Simulation summary

AlGe2Si2As [P3m1] by r²SCAN+rVV10 -> formation enthalpy -0.1 eV per atom
KCaMoReO8 [P2/c] by DFT (r2SCAN) -> formation enthalpy -2.4 eV per atom
BiF3 [P63/mmc] by DFT (r2SCAN) -> formation enthalpy -2.6 eV per atom; vs observed: BiF3 (phase not stated): formation enthalpy -216 kcal/mol (298 K)
Si14CP12H4 [Cm] by DFT (r2SCAN) -> formation enthalpy -0.1 eV per atom
Cs4CuCdSnAs [P21/m] by DFT (r2SCAN) -> formation enthalpy -0.3 eV per atom
CaGe2S2 [R-3m] by r²SCAN+rVV10 -> formation enthalpy -1.1 eV per atom
LiCu3Ti2O6 [C2/m] by r²SCAN+U -> formation enthalpy -2.2 eV per atom
Y2Bi4O8Te [P4/mmm] by DFT (r2SCAN) -> formation enthalpy -2.1 eV per atom
Cs2Cd5Sb4 [Cmcm] by r²SCAN+rVV10 -> formation enthalpy -0.4 eV per atom
Sr2Pr2As3Br [R-3m] by r²SCAN+rVV10 -> formation enthalpy -1.8 eV per atom
Ag3TaS4 [P-43m] by DFT (r2SCAN) -> formation enthalpy -0.6 eV per atom
Gd8Sc8W7TeO48 [P1] by DFT (r2SCAN) -> formation enthalpy -3.2 eV per atom